First-principles data

We ran r²SCAN+U on the calcium nickel fluoride CaNiF4 in C2/c and found that its volume per atom is 14 Å^3/atom.
When the rubidium lithium yttrium chloride Rb2LiYCl6 in Fm-3m is calculated with r²SCAN+rVV10, the average QTAIM charge of Rb is 0.89 e, the average QTAIM charge of Li is 0.91 e, the average QTAIM charge of Y is 2.16 e and the average QTAIM charge of Cl is -0.81 e.
We ran DFT (r2SCAN) on Zr10MnBi5 intermetallic in I422 and found that its partial DOS of Zr 4d states at EF per eV and Zr atom is 0.92, its partial DOS of Mn 3d states at EF per eV and Mn atom is 0.63, its partial DOS of Bi 6s states at EF per eV and Bi atom is 0.012 and its partial DOS of Bi 6p states at EF per eV and Bi atom is 0.11.
We ran hybrid DFT (HSE06) on the rubidium indium uranium bromide RbIn2UBr8 in P2/m and found that its computed smallest direct gap is 0.25 eV.